amorphous InGaZnO4, Ga atom (bonded to 4 O; 3.08 Å from the defect) at interstitial H (charge -1; as a hydroxyl; nearest metals In at 2.5 Å, In at 2.5 Å, In at 2.6 Å, Zn at 2.9 Å and Ga at 3.1 Å)
functional: r²SCAN
remark: such values missed their lab check; a learned potential made the glass; metals trap two of the electrons, and in HSE06 such forms are almost never as stable as charge +1; includes a lasting rearrangement of the glass
⁷¹Ga quadrupolar coupling constant C_Q: 12.8 MHz
quadrupolar asymmetry: 0.16